## gaseous LaCl3(CO)
PBE0-D3(BJ) results
La-Cl bond distance, center to ligand: 2.585 Å
La-C bond distance, center to ligand: 2.813 Å
IAO partial charge of the central La atom: 1.07 e
q_Bader(La), central atom: 2.08 e